| crystal | space group | case | method | remark | formation energy [eV] |
|---|---|---|---|---|---|
| BaMgAuZn | #160 | Mg(Au)^{0} defect, 32-atom cell, from the pure elements | r2SCAN-L | doubtful: it includes the strain energy of another functional's geometry | 1.6 |
| Mg2ZnO3 | #40 | v(O)^{0} defect (site 1 of 3), 24-atom cell, from the pure elements | MACE-MPA-0 (machine-learned potential) | - | 5.0 |
| Hf4C3S | R-3m | neutral O interstitial, 32-atom cell, from the pure elements | BLYP | doubtful: it includes the strain energy of another functional's geometry | -0.3 |
| LaPdIn4Ga2 | #123 | H(i)^{0} defect, 32-atom cell, from the pure elements | MACE-MPA-0 (machine-learned potential) | doubtful: a label or description may not fit the structure that was computed | 0.3 |
| LiNbO3-type ZnPbO3 | R3c | neutral Pb vacancy, 40-atom cell, from the pure elements | MACE-MPA-0 (machine-learned potential) | - | 6.8 |
| paraelectric antimony sulfide iodide | - | Cu(i)^{0} defect, 24-atom cell, from the pure elements | r2SCAN+D3(BJ) | - | 1.3 |
| Mg2Cd3HgS6 | Cm | neutral S vacancy (next to 3 Cd and 1 Mg), 36-atom cell, from the pure elements | LAK | doubtful: it includes the strain energy of another functional's geometry | 2.9 |
| CdHgZn2Se4 | #25 | v(Cd)^{0} defect, 32-atom cell, from the pure elements | LDA | doubtful: it includes the strain energy of another functional's geometry | 3.2 |
| Bi3SbSe3Te3 | #8 | F(i)^{0} defect, 30-atom cell, from the pure elements | rVV10 | - | -1.9 |
| Pb4Cd3SeTe6 | #2 | H(i)^{0} defect, 28-atom cell, from the pure elements | r²SCAN | - | 1.3 |
| V15Pt | #221 | Va(V)^{0} defect (site 1 of 4), 32-atom cell, V-rich | r2SCAN+SOC | - | 2.8 |
| Cu2TeCl6 | - | Cu(Te)^{0} defect in a sheet, 36-atom cell, from the pure elements | r²SCAN | - | 0.3 |